Calculations on a C atom (bonded to 3 Si at 1.78 to 1.79 Å; 0.0 Å from the defect's centre; 0.7 Å into the 4H-SiC from the interface) at a C dangling bond (backed by three Si) (charge -1; 0.7 Å into the 4H-SiC from the interface) in a stack of nitrided SiO2 on 4H-SiC(11-20) with HSE06 hybrid DFT (remark: one small model of the interface) yield a ground-state intrinsic atomic orbital charge q_IAO of C of -1.25 e.